DFT results

Crystal & Functional & Remark & Hole barrier [eV] \\
\hline
crystalline TiAlN$_2$ electrode on HfO$_2$ & r2SCAN with HSE06 band edges & a learned potential made the glass; doubtful & 4.447 \\
largely disordered Hf$_3$Au electrode on Al$_2$O$_3$, interfacial oxygen 2 nm⁻² & r2SCAN with HSE06 band edges & a learned potential made the glass; doubtful & 4.742 \\
crystalline W$_3$TiN$_4$ electrode on Al$_2$O$_3$ & r2SCAN with HSE06 band edges & a learned potential made the glass; doubtful & 3.038 \\
4H-SiC covered by Ta$_{0.6}$Sc$_{0.4}$O$_{2.1}$ & r2SCAN with hybrid band edges & a learned potential made the glass & 2.132 \\
PdTi electrode on HfO$_2$ & r2SCAN with HSE06 band edges & a learned potential made the glass; doubtful & 4.094 \\
crystalline Ru3Cr on amorphous ZrO2 with 4.5 O/nm² between them & r2SCAN with HSE06 band edges & a learned potential made the glass; doubtful & 3.18 \\
crystalline ScZrN$_2$ electrode on Al$_2$O$_3$, interfacial oxygen 2 nm⁻² & r2SCAN with HSE06 band edges & a learned potential made the glass; doubtful & 3.934 \\
amorphous Sc0.6Ga0.4O1.5 on 4H-SiC & r2SCAN with hybrid band edges & a learned potential made the glass & 2.172 \\
4H-SiC covered by Ga$_{0.9}$B$_{0.1}$O$_{1.5}$ & r2SCAN with hybrid band edges & a learned potential made the glass & 2.769 \\
Ta$_3$Zn electrode on ZrO$_2$ & r2SCAN with HSE06 band edges & a learned potential made the glass; doubtful & 3.912 \\
Pb$_3$W electrode on ZrO$_2$ & r2SCAN with HSE06 band edges & a learned potential made the glass; doubtful & 3.78 \\
largely disordered LaPt electrode on ZrO$_2$, interfacial oxygen 4.5 nm⁻² & r2SCAN with HSE06 band edges & a learned potential made the glass; doubtful & 4.226 \\
crystalline TiC electrode on HfSiO$_4$, interfacial oxygen 4.5 nm⁻² & r2SCAN with HSE06 band edges & a learned potential made the glass; doubtful & 4.654 \\
crystalline Ta$_3$ZrN$_4$ electrode on ZrO$_2$, interfacial oxygen 7 nm⁻² & r2SCAN with HSE06 band edges & a learned potential made the glass; doubtful & 3.493 \\
largely disordered PbRu on amorphous ZrO2 with 2 O/nm² between them & r2SCAN with HSE06 band edges & a learned potential made the glass; doubtful & 3.303 \\
Ti$_3$La electrode on HfO$_2$ & r2SCAN with HSE06 band edges & a learned potential made the glass; doubtful & 4.53 \\
amorphous Ti0.7Ba0.3O1.46N0.16 on GaN & r2SCAN with hybrid band edges & a learned potential made the glass & 0.322 \\
largely disordered BeHf on amorphous ZrO2 & r2SCAN with HSE06 band edges & a learned potential made the glass; doubtful & 4.205 \\
Ti$_3$Hf electrode on ZrO$_2$ & r2SCAN with HSE06 band edges & a learned potential made the glass; doubtful & 4.177 \\
crystalline Mo$_3$ZrN$_4$ electrode on HfO$_2$, interfacial oxygen 2 nm⁻² & r2SCAN with HSE06 band edges & a learned potential made the glass; doubtful & 3.641 \\
Ir3Mo on amorphous HfO2 & r2SCAN with HSE06 band edges & a learned potential made the glass; doubtful & 3.276 \\
GaN covered by Al$_{0.9}$Ti$_{0.1}$O$_{1.13}$N$_{0.28}$ & r2SCAN with hybrid band edges & a learned potential made the glass & 0.544 \\
crystalline NiW electrode on HfO$_2$, interfacial oxygen 4.5 nm⁻² & r2SCAN with HSE06 band edges & a learned potential made the glass; doubtful & 3.477 \\
PbRu electrode on HfO$_2$ & r2SCAN with HSE06 band edges & a learned potential made the glass; doubtful & 3.829 \\